According to r²SCAN+rVV10, Co2NbMoS6 (C2/m) has a formation energy of -0.88 eV atom⁻¹.

At the r²SCAN+rVV10 level, Ga3S7 (P21) shows a formation energy of -0.57 eV atom⁻¹.